HSE run on beta-SiC, W on the C site, charge +2, W relaxed off the site (remark: from a small supercell, whose images affect the defect strongly) finished: on-site force constant of W along the softest direction = 18.3 eV/Å², on-site force constant of W along the intermediate principal axis = 37.5 eV/Å², W self-force constant along the stiffest principal axis = 37.5 eV/Å²
HSE run on zinc-blende GaP, W on the Ga site, charge -1 (remark: from a small supercell, whose images affect the defect strongly) finished: onsite force constant Φii of the tungsten atom along any direction = 23.2 eV/Å²
GGA-PBEsol run on C (Fd-3m), W on C's site, neutral, 2 unpaired electrons (remark: from a small supercell, whose images affect the defect strongly) finished: onsite force constant Φii of the tungsten atom along any direction = 48.7 eV/Å²